r²SCAN+rVV10 predicts that an F atom (bonded to Si; F-Si 1.63 Å; one of 2 alike) of intact adsorbed SiF4 on InGaZnO4 (amorphous, 6.9 surface OH per nm²) (coverage 0.86 per nm²) (remark: one small patch, and a learned potential made the glass; the surface is metastable, as it has a lower form; a bond of the surface opens) has a perpendicular height above the outermost heavy atom of the adsorbate-free substrate of 1.0 Å.
r²SCAN + Landauer transport gives the Σ3 (22-1)/(001)[1-10] asymmetric tilt grain boundary in bcc W (remark: this method missed its lab check; may not be converged) a resistance-area product of 1.63 fΩ m², an average electron reflection coefficient, incident from the (22-1) grain of 57.1 %, an average electron reflection coefficient, incident from the (001) grain of 59.5 % and an area-normalized Landauer conductance of 0.3576 ×10¹⁵ S/m².
RPBE ΔSCF on r²SCAN+rVV10 geometries predicts that a surface Ti atom (bonded to 5 N, and to Cl of the adsorbate; 0.1 Å above the adsorbate-free surface's top heavy atom; one of 2 alike) beside the adsorbed product of the step HfCl3* → HfCl2* + Cl* (earlier: HfCl4 dissociates at its bond to Cl) on bare TiN(100) surface (coverage 0.86 per nm²) (remark: its lab check passed, but had no case like this; the product may have lower forms) has a ΔBE(Ti 2p3/2) vs. the substrate peak of 0.49 eV.
r²SCAN+rVV10 predicts that the reaction Ga-O-H* + Hf(NMe2)4 → Ga-O-Hf(NMe2)3* + HNMe2 (next cycle's ligand exchange; following O-H* + GaMe3 → O-GaMe2* + CH4 and then O-GaMe2* + H2O → O-GaMe(OH)* + CH4 and then O-GaMe(OH)* + H2O → O-Ga(OH)2* + CH4; the grafted Ga is bonded to one O and one OH of the surface) on α-cristobalite SiO2(101) with single silanols (one OH per surface Si) at 4.9 per nm² (1.63 nm² cell) (remark: not checked against measurements; other bonds change too) has an E(separated products) − E(separated reactants) of -1.32 eV, a reaction energy ΔE, separated reactants → adsorbed products (before desorption) of -3.03 eV and a product desorption energy of 1.70 eV.
RPBE predicts that interfacial Co at coincident Mo(001)/TiN(001) (one solute atom per 0.79 nm², matched at 8:9 surface cells, rotated by 45°, TiN strained by -0.7% and -0.7%) (remark: the same calculation in r2SCAN missed its lab check; an idealized interface, with no sites tried inside the TiN) has a free-surface minus interface segregation energy per solute atom (Rice-Wang, negative = embrittling), with the solute on the TiN fracture surface of 4.08 eV.
HSE06 (relaxed in HSE06) gives O_i defect in amorphous In-Ga-Zn oxide, cation ratio In:Ga:Zn = 1:3:6 (at a site where it rests at charge 0 as a peroxide ion, with O bonded to Zn at 1.92 Å, Zn at 1.95 Å, Zn at 2.24 Å, and O bonded to Zn at 1.98 Å, Zn at 2.10 Å, Fermi level at the conduction band minimum, against ½O2) (remark: a learned potential made the glass; not checked against measurements, and a related check on crystals missed; one site in one model; includes a lasting rearrangement of the glass) an energy of formation for charge state -1 of 0.51 eV and an energy of formation for charge state -2 of -1.05 eV.
harmonic transition-state theory on r²SCAN+rVV10//rev-vdW-DF2 gives the reaction MoO2(NH3)Br2* → MoO2Br2* + NH3* on Mo/N-terminated β-Mo2N(001) (remark: the same calculation in rev-vdW-DF2 missed its lab check on barriers; the program warned about an electronic state; a lower minimum than the products' lies just after the saddle) a log₁₀(k_−1/s⁻¹), reverse step, per site with θ = 1 for each reacting adsorbate, T = 300 °C of 4.4.
HSE06-D3(BJ)//r²SCAN+rVV10 predicts that the reaction SiH3Cl(g) → SiH2Cl* + H* (dissociative adsorption) at two neighbouring top atoms (bare Si and bare Si) on otherwise H-terminated Si(111) (1.15 nm² cell) (remark: not checked against measurements) has an adsorption energy before reaction, E(adsorbed) − E(separated) of -0.42 eV and a reaction energy ΔE, separated reactants → product of -2.70 eV.